First-principles data

Formula & Symmetry & Case & Method & Electron affinity [eV] & measured \\
\hline
Mg2Pb3S3Se2 & R-3m & (11-20) surface, 8.0 Å film & rSCAN & 3.19 & - \\
SiGe & P-6m2 & (0001) facet, H-passivated thin film, t = 12.9 Å & DFT (PBEsol) & 3.74 & - \\
SnO & P2_12_12_1 & (010) facet, 13.6 Å thick film & EV93 & 3.07 & SnO (P4/nmm): electron affinity 3.8 eV (printed film about 4 nm thick, UPS) \\
Cs2CuAuCl2Br4 & I4/mmm & (100) facet, 14.9 Å thick film & SCAN+rVV10 & 4.95 & - \\
K3F2Br & Immm & (100) surface, 12.8 Å film & HSE12 & 0.93 & - \\
AlSb & P4_2/mnm & (001) facet, 10.9 Å thick film & DFT (PBEsol) & 4.18 & AlSb (cubic, F-43m): electron affinity 3.6 eV \\
Si3C & P-6m2 & (11-20) surface, 6.8 Å film & DFT (r2SCAN) & 4.74 & - \\
CdHg2Zn2Se5 & I-4m2 & (100) facet, 6.3 Å thick film & DFT (r2SCAN) & 4.23 & - \\
Pb3Sn2S3Se2 & I4mm & (110) facet, 8.9 Å thick film & DFT (r2SCAN) & 3.41 & - \\
Cd2HgSSe2 & P3m1 & (11-20) facet, 10.6 Å thick film & DFT (PBEsol) & 4.63 & - \\
In2AlNP2 & Imm2 & (010) surface, 9.8 Å film & mTASK & 3.33 & - \\
Hg3ZnSe4 & I-42m & (100) surface, 12.0 Å film & DFT (LDA) & 5.42 & - \\